{"compound": "Mo2CrRh9", "space_group": "P4/mmm", "method": "r²SCAN", "d_NN(Mo–Rh) [angstrom]": 2.64, "minimum Rh–Rh interatomic distance [angstrom]": 2.69, "d_NN(Cr–Rh) [angstrom]": 2.70}